a 6-atom Ni cluster on bare MgO(100) (lowest flat-lying form) was studied in r2SCAN+rVV10 (remark: the flat form isn't level), where its r_min(Ni-Ni) within the cluster equals 2.22 angstrom, its nearest-neighbor distance to a surface O atom equals 1.94 angstrom, its Bader net charge on the supported cluster (positive = electron-deficient) equals -0.46 e, its net spin magnetisation of the cluster by Hirshfeld partitioning equals 6.1 μB and its adhesion energy relative to the free cluster frozen in its supported geometry (positive = bound) equals 4.77 eV. a 1T-HfS₂-monolayer-supported Ni5 cluster (lowest heaped or upright form) was studied in r2SCAN+rVV10, where its r_min(Ni-Ni) within the cluster equals 2.28 angstrom, its nearest-neighbor distance to a surface S atom equals 2.08 angstrom, its Bader net charge on the supported cluster (positive = electron-deficient) equals 0.75 e, its net spin magnetisation of the cluster by Hirshfeld partitioning equals 2.1 μB and its adhesion energy relative to the free cluster frozen in its supported geometry (positive = bound) equals 8.74 eV. Within r2SCAN+rVV10, a 5-atom nickel cluster supported on bare β-Si₃N₄(0001) (lowest heaped or upright form) (remark: the surface is metastable, as it has a lower form) is found to have a r_min(Ni-Ni) within the cluster of 2.29 angstrom, a nearest-neighbor distance to a surface N atom of 1.87 angstrom, a Bader net charge on the supported cluster (positive = electron-deficient) of 1.21 e, a net spin magnetisation of the cluster by Hirshfeld partitioning of 5.3 μB and an adhesion energy relative to the free cluster frozen in its supported geometry (positive = bound) of 12.50 eV. Within r2SCAN+rVV10, the Ni cluster of 4 atoms on the hydroxylated α-Al₂O₃(0001) surface, with 15.3 bridging OH per nm² (lowest flat-lying form) (remark: may include a change of the surface itself; the flat form isn't level) is found to have a r_min(Ni-Ni) within the cluster of 2.28 angstrom, a nearest-neighbor distance to a surface O atom of 2.04 angstrom, a Bader net charge on the supported cluster (positive = electron-deficient) of 0.05 e, a net spin magnetisation of the cluster by Hirshfeld partitioning of 5.7 μB and an adhesion energy relative to the free cluster frozen in its supported geometry (positive = bound) of 2.41 eV. the Ni_4 cluster on Ru(0001) with a 1/4 ML (2×2) O overlayer in hcp hollow sites (lowest heaped or upright form) was studied in r2SCAN+rVV10 (remark: the slab's magnetism may be an artefact), where its r_min(Ni-Ni) within the cluster equals 2.27 angstrom, its nearest-neighbor distance to a surface O atom equals 1.89 angstrom, its Bader net charge on the supported cluster (positive = electron-deficient) equals 0.84 e, its net spin magnetisation of the cluster by Hirshfeld partitioning equals 2.9 μB and its adhesion energy relative to the free cluster frozen in its supported geometry (positive = bound) equals 7.92 eV. Within PBEsol, Ni5 cluster adsorbed on the bare TiN(111) surface with Ti termination (lowest heaped or upright form) (remark: includes a change of the slab's own moment; the slab's magnetism may be an artefact) is found to have a r_min(Ni-Ni) within the cluster of 2.24 angstrom, a nearest-neighbor distance to a surface Ti atom of 2.28 angstrom, a Bader net charge on the supported cluster (positive = electron-deficient) of -2.82 e, a net spin magnetisation of the cluster by Hirshfeld partitioning of 0.0 μB and an adhesion energy relative to the free cluster frozen in its supported geometry (positive = bound) of 13.54 eV. Within r2SCAN+rVV10, 3-atom Ni nanocluster on ML h-BN (lowest heaped or upright form) is found to have a r_min(Ni-Ni) within the cluster of 2.23 angstrom, a nearest-neighbor distance to a surface N atom of 1.97 angstrom, a Bader net charge on the supported cluster (positive = electron-deficient) of 0.22 e, a net spin magnetisation of the cluster by Hirshfeld partitioning of 2.1 μB and an adhesion energy relative to the free cluster frozen in its supported geometry (positive = bound) of 1.92 eV.